First-principles data

When one HCl molecule in BPSG (Si28B6P4O75 model, Si:B:P = 14:3:2) (energetically preferred site in one glass model, centered 2.84 Å from the nearest atom of the unperturbed network, closest approach H–O at 1.65 Å) is calculated with rev-vdW-DF2 on r²SCAN+rVV10 geometries (remark: not checked against measurements; the glass is a bond-switching model; for the intact gas, which may also react with the glass), the incorporation energy relative to the isolated gas species (negative if bound) is -0.43 eV.

We ran DFT (PBEsol) on Mn_Ni at the (101) twin boundary of MnP-type NiSi (one segregated atom for every 1.01 nm² of boundary) (remark: not checked against measurements; the fracture surfaces are metastable) and found that its effect of solute on work of separation, per solute atom, Rice-Wang (positive = cohesion-enhancing, negative = embrittling), without solute rearrangement to other surface sites is -0.51 eV.

When an N atom (in C4H13N2OSn; bonded to 2 C and Sn; one of 2 alike) of the adsorbed product of the step O-Sn(NMe2)3* + H2O → O-Sn(NMe2)2(OH)* + HNMe2 (earlier: Sn(NMe2)4 binds at O-H and loses NMe2 as HNMe2) on low-cristobalite SiO2 (101) facet terminated by single silanols at 4.9/nm² (surface coverage 0.61 nm⁻²) is calculated with r²SCAN ΔSCF on r²SCAN+rVV10 geometries (remark: its lab check passed, but had no case like this; the product may have lower forms), the N 1s XPS peak position on a binding-energy scale zeroed at the adsorbate-free surface's vacuum level and calibrated with one measured line is 404.17 eV.

We ran r²SCAN+rVV10//rev-vdW-DF2 on formation of cyclo[C(CCH)CHCHCHCH]* and H* from cyclo[C(CCH2)CHCHCHCH]* on the IrAl(110) facet with Al/Ir termination (remark: not checked against measurements) and found that its surface reaction energy ΔE, each adsorbate in its own cell is -0.05 eV.

We ran transition-state theory on r²SCAN+rVV10 on the reaction O-H* + MoOF4 → O-MoOF3* + HF at a full inhibitor layer of (dimethylamino)trimethylsilane (bound by SiMe3(NMe2) + H* → SiC3H9* + C2H7N; 2.7 per nm²) on amorphous Al2O3 surface bearing 7.2 OH groups per nm² (1.11 nm² supercell, gas pressure 10 Pa) (remark: not checked against measurements; one patch of a glass that a learned potential made; the slab has a lower form; with estimated vibrations) and found that its log10[k_des(product) (s⁻¹)] at 400 °C is 12.3 and its log10 of the reaction probability per surface collision at 400 °C is -6.4.

When gaseous WO(OMe)2 (name: dimethoxooxotungsten) is calculated with binary-encounter-Bethe (BEB) theory on Hartree-Fock orbitals with an ωB97M-V threshold (remark: not checked against measurements; Hartree-Fock's electronic state may differ from DFT's), the total EI cross section (8 eV) is 0.115 Å², the total EI cross section (10 eV) is 0.616 Å², the total EI cross section (12 eV) is 1.06 Å², the total EI cross section (15 eV) is 2.12 Å², the total EI cross section (20 eV) is 4.70 Å² and the total EI cross section (30 eV) is 9.04 Å².

When interstitial Cu in monoclinic ZrO2 (P21/c) is calculated with r2SCAN meta-GGA (remark: the spin is unsure; a lower state may be missing), the number of unpaired electrons in the +3 charge state is 0.0, the number of unpaired electrons in the +2 charge state is 1, the number of unpaired electrons in the +1 charge state is 0.0, the number of unpaired electrons in the -1 charge state is 0.0 and the μ_Cu in the PAW sphere at defect charge state q = +2 is 0.55 μ_B.

When an overlayer of OH species on the ScSi(010) slab terminated by both Sc and Si atoms (bulk axes c < a < b) (A = 1.16 nm²) is calculated with RPBE//rev-vdW-DF2 (remark: not checked against measurements; the surface itself rearranges), the ΔEf per adsorbate at 6.9 nm^-2 vs. H2O(g) and H2(g), mean is -1.25 eV, the ΔEf per adsorbate at 8.6 nm^-2 vs. H2O(g) and H2(g), mean is -1.21 eV, the ΔEf per adsorbate at 10.3 nm^-2 vs. H2O(g) and H2(g), mean is -1.17 eV, the ΔEf per adsorbate at 12.0 nm^-2 vs. H2O(g) and H2(g), mean is -1.07 eV and the ΔEf per adsorbate at 13.8 nm^-2 vs. H2O(g) and H2(g), mean is -0.99 eV.

We ran r²SCAN on r²SCAN+rVV10 geometries on a C atom (in C5H6F3O2; bonded to 2 C and O) of reacted trifluoroacetylacetone (enol) (turned into C5H6F3O2 (with H from the slab, on Si)) on Si(100)-(2×1), with one H on each dimer atom (coverage 0.85 per nm²) (remark: other products may be lower) and found that its ground-state q_Bader(C) is 0.64 e, its C Bader charge (core-hole state, incl. hole charge) is -0.59 e and its Bader electrons gained by the adsorbate upon core-hole creation (overestimates the charge transfer) is 0.11.

We ran rev-vdW-DF2 on solid Hf(BH4)4 (molecular crystal, space group P-43m, 1 formula unit per primitive cell, hypothetical packing copied from the Zr analogue) (remark: this method missed its lab check on differences between like compounds; the crystal has an imaginary mode; this functional's sublimation energies depend on the pseudopotentials) and found that its sublimation energy excluding zero-point and thermal contributions is 65.5 kJ mol⁻¹, its Δ_subH at 298 K is 61.3 kJ mol⁻¹, its E_coh (relative to isolated molecules at the in-crystal geometry) is 67.6 kJ mol⁻¹ and its ΔE_relax (isolated molecule, crystal geometry → optimized geometry) is -2.1 kJ mol⁻¹.

When gaseous AlCl2(NHMe)⁺ (doublet, cation of: dichloro(methylamido)aluminium) is calculated with ωB97X-D3(BJ), the stockholder (Hirshfeld) charge on Al is 0.69 e, the Hirshfeld charge q(Cl) per atom is -0.09 e, the Hirshfeld charge on the methylamido ligand is 0.48 e, the Hirshfeld spin population on the Al atom is 0.05, the spin population (Hirshfeld) of each chlorine atom is 0.00 and the Hirshfeld spin population on the methylamido ligand is 0.94.

We ran r²SCAN on r²SCAN+rVV10 geometries on a free film of body-centred tetragonal (P42/mnm) AlN (bare, from bulk and surface energies alone) (remark: the same calculation in r2SCAN+rVV10 missed its lab check) and found that its thickness below which it is more stable than the wurtzite (P63mc) phase (at that phase's density) is 2.8 nm.